Calculated properties

We ran HSE06 hybrid DFT on the (100) surface of ScNiC2 in P4/nmm (5.0 Å film) and found that its E_vac − E_F is 3.7 eV.

When the (100) surface of Pd3Se in Cmcm (7.7 Å film) is calculated with TM, the E_vac − E_F is 4.3 eV.

We ran r2SCAN meta-GGA on SrScP(100) in P4/nmm (10.4 Å thin film) and found that its E_vac − E_F is 3.2 eV.

We ran GGA-PBEsol on the (100) surface of LaFeCoB2 in I-4m2 (7.3 Å film) and found that its E_vac − E_F is 4.0 eV.